First-principles data

With vdW-DF3-opt2, we obtain for manganese disulphide (MnS₂) in P2₁/m, no. 11 a highest magnetic moment on any atom of 2.01 Bohr magnetons, a saturation magnetisation μ_0M_s of 0.00 T, an abs(P(EF)) of 0.00 % and an energy advantage of parallel spin alignment over the best alternative arrangement of -67 meV per magnetic atom. Measurements on MnS2 (pyrite, Pa-3) find an ordered moment of 5 μB (for Mn).
With r2SCAN+rVV10, we obtain for Mn2PdBi2 in Cm a highest magnetic moment on any atom of 4.27 Bohr magnetons, a saturation magnetisation μ_0M_s of 0.39 T, an abs(P(EF)) of 9 % and an energy advantage of parallel spin alignment over the best alternative arrangement of -12 meV per magnetic atom.
Calculations on Fe₈CoP in P6₃/mmc, no. 194 with r²SCAN yield a highest magnetic moment on any atom of 2.86 Bohr magnetons, a saturation magnetisation μ_0M_s of 2.22 T, an abs(P(EF)) of 21 % and an energy advantage of parallel spin alignment over the best alternative arrangement of 5 meV per magnetic atom.
With r2SCAN+rVV10, we obtain for Co₃In₃P₄ in P2₁/m, no. 11 (remark: the magnetic order is undecided) a highest magnetic moment on any atom of 0.29 Bohr magnetons, a saturation magnetisation μ_0M_s of 0.00 T, an abs(P(EF)) of 0.00 % and an energy advantage of parallel spin alignment over the best alternative arrangement of -1 meV per magnetic atom.
Calculations on CrV₃O₈ in C2, no. 5 with r2SCAN+U yield a highest magnetic moment on any atom of 2.36 Bohr magnetons, a saturation magnetisation μ_0M_s of 0.48 T and an energy advantage of parallel spin alignment over the best alternative arrangement of 10 meV per magnetic atom.
Calculations on Cu₄CrSe₅ in P3̄m1, no. 164 with r2SCAN+rVV10 (remark: the magnetic order is undecided) yield a highest magnetic moment on any atom of 2.97 Bohr magnetons, a saturation magnetisation μ_0M_s of 0.18 T, an abs(P(EF)) of 11 % and an energy advantage of parallel spin alignment over the best alternative arrangement of 0.0 meV per magnetic atom.
With r²SCAN, we obtain for Ca₂FeGeO₆ in P2₁/c, no. 14 a highest magnetic moment on any atom of 3.10 Bohr magnetons, a saturation magnetisation μ_0M_s of 0.00 T and an energy advantage of parallel spin alignment over the best alternative arrangement of -18 meV per magnetic atom.
Calculations on Cu₄BeO₅ in I4̄m2, no. 119 with r2SCAN+U yield a highest magnetic moment on any atom of 0.65 Bohr magnetons, a saturation magnetisation μ_0M_s of 0.00 T and an energy advantage of parallel spin alignment over the best alternative arrangement of -22 meV per magnetic atom.